Li on Hf's site in monoclinic HfO2 [P21/c] (charge -1, C1 symmetry) was studied in PBEsol at r²SCAN's lattice, where its mean Li–O distance (defect Li to 2 O neighbours) equals 1.980 Å and its bond length r(O–O) in the defect center equals 1.473 Å.